Computed values

Q: What does DFT-r2SCAN give for an O atom (bonded to 5 Zn; to 4 Zn without the defect; 2.61 Å from the defect) at interstitial H (charge -1; as H on metal; nearest metals Zn at 1.7 Å, Zn at 1.8 Å, Zn at 2.5 Å, Zn at 2.6 Å and Zn at 3.0 Å) in indium zinc oxide (amorphous, 1 In per 3 Zn) (remark: not checked against measurements; a learned potential made the glass; usually not the lowest form at this charge; includes a lasting rearrangement of the glass; without the cell's charged background, about 0.2 eV higher per unit of positive charge; with the core hole its sign may differ)?
A: The O 1s binding energy shift in the initial-state approximation, relative to the O mean in the pristine film is -0.22 eV and the change in the atom's initial-state O 1s binding energy on introducing the defect is 0.09 eV.

Q: What does DFT-r2SCAN give for an O atom (bonded to 2 In and 2 Zn; 2.87 Å from the defect) at an O vacancy holding two H (charge 0; as two H on metals; the missing O was bonded to 4 In; nearest metals In at 2.3 Å, In at 2.6 Å, In at 2.6 Å, In at 2.8 Å and Zn at 3.0 Å) in indium zinc oxide (amorphous, 1 In per 2 Zn) (remark: not checked against measurements; a learned potential made the glass; with the core hole its sign may differ)?
A: The O 1s binding energy shift in the initial-state approximation, relative to the O mean in the pristine film is 0.43 eV and the change in the atom's initial-state O 1s binding energy on introducing the defect is 0.00 eV.

Task: estimate the DFT-r2SCAN result for an O atom (bonded to 3 In and 1 Zn; 2.77 Å from the defect) (the 2nd highest in shift of 3 such) at interstitial H (charge -1; as H on metal; nearest metals In at 2.0 Å, In at 2.0 Å, Zn at 2.4 Å, Zn at 2.8 Å and In at 3.6 Å) in non-crystalline In–Ga–Zn oxide with [In]:[Ga]:[Zn] = 5:1:3 (remark: not checked against measurements; a learned potential made the glass; usually not the lowest form at this charge; without the cell's charged background, about 0.2 eV higher per unit of positive charge; with the core hole its sign may differ).
Answer: O 1s binding energy shift in the initial-state approximation, relative to the O mean in the pristine film -0.08 eV and change in the atom's initial-state O 1s binding energy on introducing the defect 0.05 eV

Task: estimate the DFT-r2SCAN result for an O atom (bonded to 1 In, 1 Ga and 2 Zn; 3.52 Å from the defect) at interstitial H (charge -1; as a hydroxyl; nearest metals Ga at 2.4 Å, Zn at 2.6 Å, In at 2.7 Å, In at 2.7 Å and Zn at 3.0 Å) in non-crystalline In–Ga–Zn oxide with [In]:[Ga]:[Zn] = 1:3:6 (remark: not checked against measurements; a learned potential made the glass; metals trap two of the electrons, and in HSE06 such forms are almost never as stable as charge +1; without the cell's charged background, about 0.2 eV higher per unit of positive charge; with the core hole its sign may differ).
Answer: O 1s binding energy shift in the initial-state approximation, relative to the O mean in the pristine film 0.11 eV and change in the atom's initial-state O 1s binding energy on introducing the defect 0.11 eV